First-principles data

r2SCAN run on aluminum nitride AlN, Sn_Al center, in the q = -1 charge state finished: d_Sn–N (3 nearest N) = 2.16 Å, Sn–N stretching force constant for the 3 nearest N neighbors = 8.6 eV/Å², 4th shortest Sn–N interatomic distance = 2.68 Å, bond-stretching force constant k between Sn and its 4th closest N atom = 1.1 eV/Å²